First-principles data

Formula & Symmetry & System & experiment & Functional & Bulk modulus B_0 [GPa] \\
\hline
Zr4SeS & P-6m2, #187 & - & - & PBEsol & 122 \\
KCa2InBr6 & R3, #146 & - & - & MACE-MPA-0 (machine-learned potential) & 18 \\
Fe & Fm-3m, #225 & at 2.5 GPa & Fe (bcc, Im-3m) at ambient pressure: bulk modulus 160 GPa & PET-OMAD-S (machine-learned potential) & 315 \\
Ba2ZnNAs & P21/m & - & - & PBEsol & 47 \\
Ir2CuSn & Fm-3m, #225 & - & - & PBEsol & 237 \\
Y3TiO & Pm-3m & - & - & PBEsol & 71 \\
IrZn2 & P-62m, #189 & - & - & PET-MAD-S 1.6 (machine-learned potential) & 149 \\
ZrCuGeSi & P4/nmm & - & - & SevenNet-l3i5 (machine-learned potential) & 122 \\
GaAl2BSb4 & Pmm2, #25 & - & - & PBEsol & 60 \\
TiMo2 & Fd-3m, #227 & - & - & SevenNet-l3i5 (machine-learned potential) & 203 \\
Li2BaSrSb2 & P-3m1, #164 & - & - & SevenNet-l3i5 (machine-learned potential) & 33 \\
Ru3IrGa4 & Im-3m, #229 & - & - & PBEsol & 233 \\
AuScS2 & R-3m, #166 & - & - & SG4 & 70 \\
Co8Al3C & P422, #89 & - & - & PET-OMat-S (machine-learned potential) & 146 \\
TaRu3AlZn & I4/mmm, #139 & - & - & PBEsol & 233 \\
Cd2SO & Cm, #8 & - & - & PBEsol & 49 \\
Ba3NF3 & Pm-3m, #221 & - & - & PET-MAD-S 1.6 (machine-learned potential) & 52 \\
La2Al3Si & Pmm2, #25 & - & - & PBEsol & 73 \\
VCu7 & Fm-3m, #225 & - & - & PET-OMat-S (machine-learned potential) & 128 \\
TaRuSi & Cmcm, #63 & - & - & MACE-MPA-0 (machine-learned potential) & 250 \\
CsTcF6 & Fm-3m, #225 & - & - & SevenNet-0 (machine-learned potential) & 11 \\
CoAu3 & R-3m, #166 & - & - & PBEsol & 177 \\
Fr2Cs2CuBr3 & Cmmm, #65 & - & - & PET-MAD-S 1.6+D3(BJ) (machine-learned potential) & 11 \\
ScTa3Zr2 & P-62m & - & - & SevenNet-l3i5 (machine-learned potential) & 137 \\